{"formula": "alpha-gallium(III) nitride", "case": "Ca_Ga-V_N associate, charge +1, spin 1/2, about Cs symmetry, nucleus: Ga with 3 N at 1.88 to 1.90 Å, with the most spin, mean of 2 alike", "xc": "DD-PBE0 on HSE06 geometries", "remark": "the isotropic part lacks core polarization", "isotropic hyperfine parameter a(⁶⁹Ga) [MHz]": 108, "anisotropic part (A∥ − a_iso)/2 of the ⁶⁹Ga hyperfine interaction [MHz]": 34.7}